DFT results

compound	case	theory	remark	result
SiO2 on (1-100) GaN	O atom (bonded to 1 Si at 1.65 Å and 2 Ga at 1.91 to 2.19 Å; 4.8 Å from the defect's centre; 0.8 Å into the amorphous SiO2 from the interface) at an N vacancy (charge +3; 3.4 Å into the GaN from the interface) in a stack	PBEsol ΔSCF on HSE06 geometries	atoms' shifts narrowly missed their lab check; one small model of the interface	final-state (screening) part of the O 1s shift (relative to the mean line inside the amorphous SiO2 without the defect) -1.51 eV
an extra Ir atom in amorphous HfAl2O5	mean over cells' lowest sites	r²SCAN	not checked against measurements; a learned potential made the glass	transition level above valence band (+3/+2) 0.86 eV; transition level above valence band (+2/+1) 1.67 eV; transition level above valence band (+1/-1) 3.07 eV